Simulation summary

When the (001) facet of EuNiSi2 (space group No. 63) (8.0 Å slab) is calculated with PBEsol (remark: not the ground state), the mean nearest-neighbour (NN) spacing is 2.482 Å, the extent of the slab's atomic coordinates along the surface normal is 6.232 Å and the minimum nearest-neighbour distance is 2.275 Å.

We ran r2SCAN on ordered In0.875Ga0.125P0.125As0.875 (space group No. 1) and found that its unit-cell parameter a is 4.254 Å, its b-axis lattice constant is 7.370 Å and its unit-cell edge length c is 14.62 Å.

We ran HSEsol on a neutral Pd vacancy (12-fold site) in SrPd3P (space group C2/m) (30-atom cell) and found that its DOS within ~0.4 eV of EF is 0.331 states/eV per atom.

We ran r2SCAN+SOC on Si4C3Ge (space group No. 26) (remark: doubtful: it includes the strain energy of another functional's geometry) and found that its formation energy is 0.02 eV/atom.

We ran optB88-vdW on a Sn atom occupying an In lattice site (site 2 of 3) in In3Ga3AlSb7 (space group No. 8) (1 out of 9) (remark: doubtful: it includes the strain energy of another functional's geometry) and found that its substitutional energy is 0.33 eV.

When Si substituting for P in HgSbP (space group P3m1) (1 in 24) is calculated with r2SCAN, the unit-cell parameter a is 3.869 Å, the unit-cell edge length c is 5.823 Å, the average distance from the dopant site to its 6 nearest neighbors is 2.772 Å and the per-atom volume change ΔV/V0 is -0.031 %.

We ran r2SCAN+SOC on the (001) facet of Ta2Ru (space group No. 139) (9.7 Å slab) and found that its surface energy is 3.86 J m⁻².

We ran r2SCAN on the (010) facet of KTlCu2Cl4 (space group No. 23) (7.4 Å slab) (remark: doubtful: the cells may differ in a second way, such as a distortion that only some of them made, so their differences needn't come from the stated change) and found that its valence band maximum below the vacuum level is 6.09 eV.